CrTe2 in Pnnm (+1% biaxial strain in the (001) plane) was studied in MACE-MPA-0 (machine-learned potential) (remark: not the ground state), where its total energy per atom referenced to zero strain equals 1.734 meV/atom and its mean biaxial stress (tension positive) equals 1.070 GPa.

Within MEAM (force field), MnCoNi2 in Pmmm (-0.75% biaxial strain in the (001) plane) is found to have a total energy per atom referenced to zero strain of 1.289 meV/atom and a mean biaxial stress (tension positive) of -2.442 GPa.

alpha-lithium nitride (-2.4% biaxial strain in the (0001) plane) was studied in PET-OMat-S (machine-learned potential), where its total energy per atom referenced to zero strain equals 6.873 meV/atom and its mean biaxial stress (tension positive) equals -4.366 GPa.

NbRu4VZn2 in P4/mmm, #123 (-1% uniaxial strain along [110]) was studied in PET-OMAD-S (machine-learned potential), where its total energy per atom referenced to zero strain equals 1.332 meV/atom and its longitudinal stress in uniaxial tension (+) or compression (−) equals -3.087 GPa.

CGe10SiSn4 in P1, #1 (-0.75% biaxial strain in the (001) plane) was studied in PBEsol, where its total energy per atom referenced to zero strain equals 0.997 meV/atom and its mean biaxial stress (tension positive) equals -0.824 GPa.

Within PBEsol, tetragonal beta-bismuth oxide (+1% uniaxial strain along [110]) is found to have a total energy per atom referenced to zero strain of 0.144 meV/atom and a longitudinal stress in uniaxial tension (+) or compression (−) of 0.630 GPa.

Within PET-OMat-S (machine-learned potential), Y2Ni4AlSi3 in P-4m2 (-0.8% biaxial strain in the (001) plane) is found to have a total energy per atom referenced to zero strain of 0.849 meV/atom and a mean biaxial stress (tension positive) of -1.111 GPa.

PtS8Ti3 in R-3m, #166 (+4.5% biaxial strain in the (0001) plane, other dimensions held) was studied in rev-vdW-DF2, where its total energy per atom referenced to zero strain equals 30.88 meV/atom and its mean biaxial stress (tension positive) equals 5.499 GPa.

H4FeO2Cl2 in C2/m (+3% uniaxial strain along [001], other dimensions held) was studied in r²SCAN (remark: doubtful: the cells may be in different spin or electronic states, so their differences needn't come from the stated change), where its total energy per atom referenced to zero strain equals -5.737 meV/atom and its longitudinal stress in uniaxial tension (+) or compression (−) equals 1.153 GPa.

rock-salt rubidium fluoride (-1% uniaxial strain along [110]) was studied in PET-OMat-S+D3(BJ) (machine-learned potential), where its total energy per atom referenced to zero strain equals 0.245 meV/atom and its longitudinal stress in uniaxial tension (+) or compression (−) equals -0.334 GPa.

As2Ba3Be3H3P in R3, #146 (+2.4% biaxial strain in the (10-10) plane, other dimensions held) was studied in HSE06 (remark: doubtful: two programs disagree under PBEsol), where its total energy per atom referenced to zero strain equals 8.441 meV/atom.

Within PET-OMAD-S (machine-learned potential), Co3Si in P6_3/mmc, #194 (+3% uniaxial strain along [0001]) is found to have a total energy per atom referenced to zero strain of 10.92 meV/atom and a longitudinal stress in uniaxial tension (+) or compression (−) of 11.35 GPa.

Within PBEsol, Ba2PbTiO6 in Fm-3m (+3% biaxial strain in the (001) plane, other dimensions held) is found to have a total energy per atom referenced to zero strain of 24.09 meV/atom and a mean biaxial stress (tension positive) of 8.844 GPa.

Within PBEsol, hexagonal SnTi3 (+1.5% uniaxial strain along [0001], other dimensions held) is found to have a total energy per atom referenced to zero strain of 1.807 meV/atom and a longitudinal stress in uniaxial tension (+) or compression (−) of 3.399 GPa.

Cs2F6NaZn in Fm-3m, #225 (+0.5% biaxial strain in the (111) plane) was studied in r2SCAN+SOC, where its total energy per atom referenced to zero strain equals 0.219 meV/atom and its mean biaxial stress (tension positive) equals 0.401 GPa.

Within MACE-MPA-0 (machine-learned potential), CrO12W3 in Cm, #8 (+3% biaxial strain in the (001) plane) is found to have a total energy per atom referenced to zero strain of 17.17 meV/atom and a mean biaxial stress (tension positive) of 5.463 GPa.

Within PET-OMat-S+D3(BJ) (machine-learned potential), double perovskite CoFeLa2O6 in R-3, #148 (-0.75% uniaxial strain along [0001]) is found to have a total energy per atom referenced to zero strain of 0.471 meV/atom and a longitudinal stress in uniaxial tension (+) or compression (−) of -1.761 GPa.

Within PET-OMat-S (machine-learned potential), YMn2SnSi in I4mm (+1% uniaxial strain along [110]) is found to have a total energy per atom referenced to zero strain of 0.850 meV/atom and a longitudinal stress in uniaxial tension (+) or compression (−) of 1.468 GPa.

Within r²SCAN, As3HfNi4PTiZr in Pm, #6 (+1% biaxial strain in the (001) plane) is found to have a total energy per atom referenced to zero strain of 2.272 meV/atom and a mean biaxial stress (tension positive) of 2.499 GPa.

Within PBEsol, GeO4Si in I4_1md, #109 (+3% biaxial strain in the (001) plane) is found to have a total energy per atom referenced to zero strain of 18.06 meV/atom and a mean biaxial stress (tension positive) of 10.26 GPa.

Within SevenNet-l3i5 (machine-learned potential), Ag3Au2Y3 in P-62m, #189 (+1% uniaxial strain along [11-20]) is found to have a total energy per atom referenced to zero strain of 0.435 meV/atom and a longitudinal stress in uniaxial tension (+) or compression (−) of 0.594 GPa.

rock-salt ScN in Fm-3m (+1% biaxial strain in the (001) plane) was studied in r²SCAN, where its total energy per atom referenced to zero strain equals 2.987 meV/atom and its mean biaxial stress (tension positive) equals 4.401 GPa.

PdCoNiAuIn6 in Pm (-1.5% biaxial strain in the (001) plane) was studied in PET-OMat-S (machine-learned potential), where its total energy per atom referenced to zero strain equals 3.861 meV/atom and its mean biaxial stress (tension positive) equals -2.128 GPa.

Within MACE-MPA-0 (machine-learned potential), GeMgN4Sc2 in I-42m, #121 (-1.5% uniaxial strain along [100]) is found to have a total energy per atom referenced to zero strain of 0.708 meV/atom and a longitudinal stress in uniaxial tension (+) or compression (−) of -1.089 GPa.